Computed values

1. hexagonal SrAuP (space group P6₃/mmc), (101̄2)-oriented surface: r2SCAN surface energy 0.72 J/m²
2. monoclinic Th₄Ge₃N₂ (space group C2/m), (101̄)-oriented surface: r2SCAN+rVV10 surface energy 1.30 J/m²
3. tetragonal Tl₉SmTe₆ (space group I4/m), (121)-oriented surface: r2SCAN+rVV10 (remark: perhaps lowered by a distortion) surface energy 0.37 J/m²
4. monoclinic PbLaSe₃ (space group P2₁/c), (111)-oriented surface: r2SCAN+rVV10 (remark: perhaps lowered by a distortion) surface energy 0.28 J/m²
5. Ti2Rh5Ga (space group Pbam), (010) surface: r2SCAN surface energy 2.39 J/m²
6. ScPd6Sn (space group P4/mmm), (201) surface: r2SCAN surface energy 1.44 J/m²
7. triclinic Ca₁₆CuSi₇O₃₂ (space group P1), (111)-oriented surface: r2SCAN (remark: may be polar) surface energy 1.04 J/m²
8. cubic Ti₂NbPd (space group Fm3̄m), (331)-oriented surface: r2SCAN surface energy 2.19 J/m²
9. cubic LiSc₃Pt₄ (space group Im3̄m), (321)-oriented surface: r2SCAN+rVV10 surface energy 1.61 J/m²
10. tetragonal CdInAlS₄ (space group I4̄), (110)-oriented surface: r2SCAN+rVV10 (remark: perhaps lowered by a distortion) surface energy 0.65 J/m²
11. tetragonal Rb₂AgIn₇ (space group P4̄m2), (113)-oriented surface: r2SCAN surface energy 0.46 J/m²
12. monoclinic La₂YO₃ (space group C2/m), (130)-oriented surface: r2SCAN+rVV10 surface energy 1.32 J/m²